First-principles data

Task: estimate the GGA-PBEsol result for a (0001) film of NbSi2 (about 9 Å thick, with Mo for the outermost Nb).
Answer: WF 4.48 eV